{"formula": "Li₂ZnSiS₄", "sg": "Pc", "xc": "r2SCAN", "m*_DOS,e [m_e]": 1.40, "hole density-of-states effective mass [m_e]": 1.31, "minimum CB to CB+1 separation ΔE_min around the CBM [eV]": 0.08, "lightest principal electron mass [m_e]": 0.56, "m*e along the heaviest axis [m_e]": 2.70, "magnitude of the exchange splitting of the conduction band edge [eV]": 0.00}
{"formula": "CsY2Zr2NbN6", "sg": "P-3m1", "xc": "r²SCAN+rVV10", "net spin moment [Bohr magnetons per atom]": 0.00}
{"formula": "MoMn₇Sb₄(001)", "sg": "P4mm", "case": "slab: large", "xc": "RPBE", "RPBE adsorption energy of H [eV]": -0.05, "RPBE adsorption energy of N [eV]": 1.47, "RPBE adsorption energy difference E_ads(H) − E_ads(N) [eV]": -1.52}
{"formula": "Ni3Ti-type HfPt₃", "xc": "r2SCAN", "K0 [GPa]": 251}
{"formula": "Hf2Si3As", "sg": "Amm2", "xc": "r2SCAN", "ΔHf [eV/atom]": -0.49}
{"formula": "Ta₃S₂", "sg": "I4/mmm", "xc": "r²SCAN+rVV10", "G [GPa]": 64, "Young's modulus (Y) [GPa]": 151}
{"formula": "CsSr₆N₁₂", "sg": "I4/mmm", "xc": "r²SCAN+rVV10", "Wulff-averaged surface energy [J/m2]": 0.32, "largest {hkl} Wulff area fraction [%]": 57, "flatness of the Wulff polyhedron": 2.73, "elongation of the equilibrium crystal shape": 1, "formation energy ΔEf for a 5 nm crystallite [eV/atom]": -0.596}
{"formula": "NiTi(PO₄)₂", "sg": "Pnnm", "xc": "r²SCAN+U", "ΔV/V0 on Li insertion [%]": 3.7, "average Li intercalation voltage [V]": 2.91, "ΔE vs. competing phases (Li-filled host) [meV atom⁻¹]": 39, "number of Li atoms inserted per formula unit": 1, "mean lithium binding energy at interstitial sites [eV]": 2.91}
{"formula": "PbBi₂₅MnThSe₁₈S₃", "sg": "P1", "xc": "r²SCAN+rVV10", "remark": "the magnetic order is undecided", "maximum atomic magnetic moment μ_max [Bohr magnetons]": 4.41, "μ_0M_s [T]": 0.04, "abs(P(EF)) [%]": 4, "min(E_non-FM) − EFM [meV per magnetic atom]": 0.1}
{"formula": "Ni5Rh2O8", "sg": "P-1", "xc": "r²SCAN+U", "mass density [g/cc]": 6.98, "energy above the convex hull of competing phases [meV atom⁻¹]": 93}
{"formula": "TlGaF₄", "sg": "I4/mcm", "xc": "r2SCAN", "calculated band-gap energy [eV]": 4.60}
{"formula": "Sr₂NiBON(111)", "sg": "P4/nmm", "case": "NM calculation", "xc": "r²SCAN+rVV10", "work function φ [eV]": 2.24}